DFT results

crystal  symmetry  method  result
Fe14O15  P-1  r2SCAN+U  energy above the ground-state hull 29 meV/atom; mass density 5.65 g/cc
Sr3Al2MoO9  P-3m1  r²SCAN  total (electronic + ionic) dielectric constant 25.4